Calculated properties

tausonite (SrTiO3); DFT-r2SCAN; heat of formation -3.5 eV atom⁻¹; vs experimental value: formation enthalpy -1684 kJ/mol, or -3.491 eV/atom (cubic)
rhombohedral BeAlPTe (R3m); DFT-HSE06; heat of formation -0.6 eV atom⁻¹
cubic Mg2GeO4 (Fd-3m), temperature: 150; DFT-r2SCAN; lattice thermal conductivity along [001] at 150 K obtained by solving the BTE with r2SCAN force constants 104.27 W/(m K)
γ-InSe; r²SCAN+rVV10; calculated Kane energy E_P of the lowest direct interband transition 3.09 eV
CuAu-ordered Ga2SbAs (P-4m2); r²SCAN+rVV10; heat of formation -0.3 eV atom⁻¹
rhombohedral Zr3O2 (R-3c); phonons alone in r²SCAN, at 300 K; electron MFP at 300 K (r²SCAN, incl. SOC correction if any) 11.6 nm; phonon contribution to the electrical resistivity at 300 K at the r2SCAN level, with any spin-orbit coupling (SOC) correction included 68.68 μΩ cm
tetragonal Tc4GeSi (P4/mmm), (103) slab; DFT-PBEsol; workfunction 4.9 eV
rhombohedral GaGeSe (R-3m); r²SCAN+D4; crystallographic density D_x 5.08 g/cc
orthorhombic Pd2Ga (Pnma); DFT-r2SCAN; lowest principal value of ρ_e-ph at 300 K from the r2SCAN functional 12.87 μΩ cm; ρ_max/ρ_min over crystal directions in r2SCAN 2.63; phonon contribution to the electrical resistivity at 77 K (Ziman formula) 3.30 μΩ cm; r2SCAN relative temperature coefficient of the electron-phonon resistivity, d(ln ρ)/dT, at 300 K 0.350 % per K; Drude relaxation time at 300 K (r2SCAN) 12.1 fs; r2SCAN plasma frequency 4.86 eV
ZrNbCuSi2As2 (P4/nmm); DFT-r2SCAN; heat of formation -0.6 eV atom⁻¹
tetragonal LaAsO4 (I41/amd); DFT-HSE06; calculated smallest direct gap 6.19 eV; crystallographic density D_x 5.15 g/cc; E_compound − E_competing phases -169 meV/atom
triclinic SmWO3N (P-1), (001) slab; DFT-r2SCAN (remark: 4f levels left out); ionization energy 6.8 eV